melt-quenched amorphous Ta0.65Sc0.35O2.15 by r2SCAN+rVV10 (remark: a learned potential made the glass) → harmonic lattice specific heat CV at 100 K 0.142 J/(g K), harmonic lattice specific heat CV at 150 K 0.216 J/(g K), harmonic lattice specific heat CV at 200 K 0.273 J/(g K), harmonic lattice specific heat CV at 250 K 0.315 J/(g K), harmonic lattice specific heat CV at 300 K 0.347 J/(g K), harmonic lattice specific heat CV at 400 K 0.389 J/(g K)
a-Co89Ta11 by DFT-r2SCAN (remark: a learned potential made the glass; some cells are partly ordered) → harmonic lattice specific heat CV at 500 K 0.335 J/(g K), harmonic lattice specific heat CV at 600 K 0.338 J/(g K)